Simulation summary

Compound	Space group	Method	DD-r²SCANH direct–fundamental gap difference E_g,dir − E_g [eV]
Sn3Ba2S8	C2/m, monoclinic	DD-r²SCANH with spin-orbit coupling	0.21
ordered Mg0.25Cd0.75Te	P-43m, cubic	DD-r²SCANH with spin-orbit coupling	0.00
MoSc2O6	P4_2/mnm, tetragonal	DD-r²SCANH with spin-orbit coupling	0.00
In2BaP2	P2_1/m, monoclinic	DD-r²SCANH with spin-orbit coupling	0.02
ZrAg2TeO6	R-3, rhombohedral	DD-r²SCANH with spin-orbit coupling	0.11
ordered Cd0.5Zn0.5S	P-4m2, tetragonal	DD-r²SCANH with spin-orbit coupling	0.00
AlMg2AgS4	Pmn2_1, orthorhombic	DD-r²SCANH with spin-orbit coupling	0.10
LaGaSe2	Pm	DD-r²SCANH with spin-orbit coupling	0.73
CaSi2O5	P-1	DD-r²SCANH	0.25
anti-bixbyite Mg3Sb2	-	DD-r²SCANH with spin-orbit coupling	0.00
ordered AgInSe1.5S0.5	C2, monoclinic	DD-r²SCANH with spin-orbit coupling	0.00
monoclinic NbAlO4	-	DD-r²SCANH with spin-orbit coupling	0.25
HgAgS	P2_1/c, monoclinic	DD-r²SCANH with spin-orbit coupling	0.14
cristobalite-like GeSe2	I-42d, tetragonal	DD-r²SCANH with spin-orbit coupling	0.36
ZrCuKS3	Cmcm, orthorhombic	DD-r²SCANH with spin-orbit coupling	0.02
Cu2CaO4	I4_1/a, tetragonal	DD-r²SCANH with spin-orbit coupling	0.05
Bi4Se3S3	Pmc21	DD-r²SCANH with spin-orbit coupling	0.00
SnK2Sb2Se6	P-3, trigonal	DD-r²SCANH with spin-orbit coupling	0.42
InCd2NaTe4	I-42m, tetragonal	DD-r²SCANH with spin-orbit coupling	0.00
luzonite-type InGa3P4	P-43m	DD-r²SCANH with spin-orbit coupling	0.00
Ga4GeSb2Te	I-42m	DD-r²SCANH with spin-orbit coupling	0.00
BiTlO2	C2/c, monoclinic	DD-r²SCANH with spin-orbit coupling	0.88
Ta4Ra5O15	P-3m1, trigonal	DD-r²SCANH with spin-orbit coupling	0.02
Zn2La2O5	Pnma, orthorhombic	DD-r²SCANH with spin-orbit coupling	0.00